Simulation summary

Calculations on the reaction HfCl4 → HfCl3* + Cl* at a full inhibitor layer of ethanethiol (bound by EtSH → C2H5S* + ½ H2; 6.1 per nm²) on clean tungsten (110) surface (1.48 nm² periodic slab, gas held at 10 Pa) with transition-state theory on rev-vdW-DF2//r²SCAN+rVV10 (remark: not checked against measurements; a product has no bond to the surface, and might desorb; an unconfirmed saddle; other bonds change too; the inhibitors move aside, over an unknown barrier; with estimated vibrations) yield a log10 of the backward rate constant (s⁻¹) at 250 °C of 8.9.